Simulation summary

At the r2SCAN+D3(BJ) level, LiNRb2 (space group P-4m2) shows a formation energy of 0.5 eV/atom. At the r2SCAN+rVV10 level, Hf2S4Se2Sn (space group Cm) shows a formation energy of -1.3 eV/atom. According to PBEsol, CdGaAsSe (space group R3m) has a formation energy of -0.4 eV/atom. At the PET-OMat-S (machine-learned potential) level, Ni2Si2Zr (space group I4/mmm) shows a formation energy of -0.8 eV/atom. According to N12, C2N4V3Zr3 (space group P3m1) has a formation energy of -1.0 eV/atom. At the PET-OMat-S (machine-learned potential) level, CN3Ta4 (space group Cmm2) shows a formation energy of -1.0 eV/atom. At the r2SCAN level, AsClMg4Se2 (space group I4/mmm) shows a formation energy of -1.3 eV/atom. At the vdW-DF2 level, B2F8Mg (space group C2/m) shows a formation energy of -3.2 eV/atom. At the LDA level, AlPS4 (space group I-4) shows a formation energy of -0.7 eV/atom. At the PBEsol level, AsLa3P4Sc2 (space group Immm) shows a formation energy of -1.4 eV/atom. At the HSE06 level, Ag3Cu3Pt2 (space group Fmmm) shows a formation energy of 0.0 eV/atom. At the PET-MAD-S 1.6+D3(BJ) (machine-learned potential) level, monoclinic GaTe (space group C2/m) shows a formation energy of -0.4 eV/atom. Experiment gives it a formation enthalpy of -78 kJ/mol (298 K, calorimetry). According to r2SCAN, AlMnOs (space group P4/nmm) has a formation energy of -0.1 eV/atom. At the PET-OMat-S+D3(BJ) (machine-learned potential) level, Cd6S5Te (space group Cm) shows a formation energy of -0.5 eV/atom. At the SevenNet-l3i5 (machine-learned potential) level, In3Ir2Mg3Ru (space group P-62m) shows a formation energy of -0.2 eV/atom. According to PBEsol, AgW7 (space group C2/m) has a formation energy of 0.3 eV/atom. According to r2SCAN, AgCs2F5 (space group P4/mmm) has a formation energy of -2.2 eV/atom. At the MACE-MPA-0 (machine-learned potential) level, alpha-W2C (space group P-3m1) shows a formation energy of 0.0 eV/atom. As measured, it has a formation enthalpy of -26.4 kJ/mol, or -0.0912 eV/atom (298 K). At the HSE06 level, Ag2BaSnZn (space group Imm2) (remark: doubtful: it includes the strain energy of another functional's geometry) shows a formation energy of -0.3 eV/atom. According to rVV10, SSe3Ti2 (space group P-1) has a formation energy of -1.2 eV/atom. According to vdW-DF3-opt1, Pb4GeS3Se2 (space group I4mm) has a formation energy of -0.5 eV/atom. According to optB88-vdW, Ta4CoP (space group I422) has a formation energy of -0.5 eV/atom. According to LDA, KGaSi (space group P63/mmc) has a formation energy of -0.1 eV/atom. According to RPA@r2SCAN, cubic HOY (space group F-43m) has a formation energy of -2.5 eV/atom.